When a freestanding HfO2 membrane with (101) faces and 6 cation layers, derived from the tetragonal P42/nmc polymorph (indexed on a 3.6 × 3.6 × 5.2 Å cell, with 2 H2O taken up on each face, doped with 2 Al for Hf and 1 O vacancy per 45 Å² cell, dopants in the outermost cation layer at the face with the lower vacuum level before doping) is calculated with r²SCAN+rVV10 (remark: not checked against measurements; includes the doped film's leaving its phase), the average effective coordination number of Al is 5.35, the mean aluminum bond length ⟨d⟩ is 1.888 angstrom, the mean Bader charge q_B of aluminum is 2.51 e, the closest Al···Al contact distance is 3.57 angstrom, the shortest Al–vacancy distance d(Al–V_O) is 2.55 angstrom and the mean change in the vectors of bonds distant from the dopant sites is 0.22 angstrom.